Simulation summary

Calculations on Cs3NaCl4 [No. 221] with GGA-PBEsol (remark: doubtful: the cell and its end members may not have kept one structure) yield a ΔH_mix relative to NaCl (Fm-3m) and CsCl (Fm-3m) of 90.82 meV per atom.